{"formula": "4H-SiC", "sg": "P63mc, No. 186", "case": "substitutional oxygen impurity at the carbon site neighboring a missing carbon atom, C_h–C_k site pair, M(q = +1) = 1 μ_B, M(q = 0) = 0 μ_B", "xc": "DD-r2SCAN + one-dimensional multiphonon theory with HSE06 coupling", "remark": "other routes probably dominate; such values missed their lab check badly, and real capture can be far faster", "direct multiphonon-emission cross section for conduction-band electron capture at room temperature, q = +1 [cm²]": 8.9e-20}
{"formula": "monoclinic HfO2", "sg": "P21/c", "case": "Ti on Hf's site next to interstitial H, net spin 0 μB at charge -1 and 1 μB at charge -2, in a metastable form at charge -2", "xc": "r2SCAN + one-dimensional multiphonon theory with HSE06 coupling", "remark": "one charge is never the lowest (negative U); the pair isn't bound at some charges; from an extrapolated curve; such values missed their lab check badly, and real capture can be far faster", "direct multiphonon-emission cross section for conduction-band electron capture at room temperature, q = -1 [cm²]": 2.4e-17}
{"formula": "alpha-Al2O3", "case": "substitutional magnesium impurity at the aluminum site neighboring a missing oxygen atom, N↑ − N↓ equivalent to 1 μB at q = 0 and 0 μB at q = -1", "xc": "DD-r2SCAN + one-dimensional multiphonon theory with HSE06 coupling", "remark": "such values missed their lab check badly, and real capture can be far faster", "direct multiphonon-emission cross section for conduction-band electron capture at room temperature, q = 0 [cm²]": 2.6e-22}